SevenNet-l3i5 (machine-learned potential) predicts that Pd_Au in monoclinic CaY2Au2CuIn3 in Cm (1 in 6) has a substitution energy of -0.15 eV.

DFT (PBEsol) predicts that the (0001) surface of trigonal Pt2NiCu9 in P-3m1 (18.8 Å film) has a density of states within about 0.2 eV of the Fermi level of 0.490 states/eV per atom.

PET-OMat-S (machine-learned potential) gives HfTa3Sb4 in R3 a transverse speed of sound in a polycrystal of 2.114 km/s and an elastic Debye temperature of 256.7 K.

rev-vdW-DF2 predicts that trigonal Ge2As2Te5 in P-3m1 has a lattice constant a of 4.149 Å and a lattice constant c of 16.68 Å. When Ge2As2Te5 (P-3m1) is measured, a = 4.084, c = 17.01 Å (trigonal).

HSE06 hybrid DFT gives V_Mg^0 in cubic Li2MgSi in F-43m (64-atom cell) (remark: doubtful) a net spin moment of the cell of 2 μB.

r2SCAN meta-GGA predicts that Sn_Si (site 3 of 5) in 15R-silicon carbide in R3m (1 in 20) (remark: doubtful) has a substitution energy of 3.25 eV.

PET-OMat-S (machine-learned potential) gives orthorhombic Zr2TeSe in Amm2 a shear modulus (Hill average) of 57.38 GPa, a Young's modulus (Hill average) of 143.5 GPa, a highest zone-centre vibration of the computed cell of 212.5 cm⁻¹, an energy of mixing from ZrTe and ZrSe in the P63/mmc structure of 33.44 meV/atom, a Poisson's ratio (Hill average) of 0.251 and a longitudinal speed of sound in a polycrystal of 4.859 km/s.

HSE12s gives an ultrathin sheet of trigonal Sn2Se3 (tin sesquiselenide) in P-3m1 (1 layer) (remark: doubtful: the k-mesh, or the interpolation on it, may be too coarse) a density of states within about 0.2 eV of the Fermi level of 0.262 states/eV per atom.

DFT (PBEsol) gives Ru_Co in C15 TaCo2 in Fd-3m (1 in 16) a density of states within about 0.4 eV of the Fermi level of 1.390 states/eV per atom, a spin polarisation near the Fermi level of -10.46 %, a net spin moment of the cell of 4.965 μB and a largest spin moment on one atom of 0.385 μB.

r2SCAN+D3(BJ)-ATM gives the (11-20) surface of ZrCuGa in P-6m2 (6.2 Å film) a work function of 4.27 eV.

HSE06 hybrid DFT predicts that Pd substituting for Ge in alpha-quartz GeO2 in P3121 (1 in 9) has a lattice constant c of 5.854 Å, a mean distance from the doped site to its 4 nearest neighbours of 1.906 Å and a change in volume per atom of 0.376 %.

HSE06 hybrid DFT gives the (110) surface of Rh2NiAl in Fm-3m (4.2 Å film) a density of states within about 0.2 eV of the Fermi level of 0.426 states/eV per atom, a spin polarisation near the Fermi level of -63.27 % and a largest spin moment on one atom of 1.401 μB.

DFT (PBEsol) predicts that V_Al^0 (site 3 of 3) in tetragonal La2Au3GaAl4 in P-4m2 (30-atom cell) has a density of states within about 0.4 eV of the Fermi level of 0.534 states/eV per atom.

r2SCAN meta-GGA gives Vac_Ni^0 (next to 5 Si and 3 V) in rhombohedral VNi2Si3 in R3m (24-atom cell) a density of states within about 0.4 eV of the Fermi level of 0.481 states/eV per atom.

HSE06 hybrid DFT predicts that Hf substituting for Zr (10-fold site) in Zr2CuSi4 in Cmcm (25% Hf) has a density of states within about 0.4 eV of the Fermi level of 0.217 states/eV per atom.

r2SCAN meta-GGA predicts that the (0001) surface of rhombohedral La2Pd6B in R-3m (5.1 Å film) has a density of states within about 0.2 eV of the Fermi level of 0.359 states/eV per atom.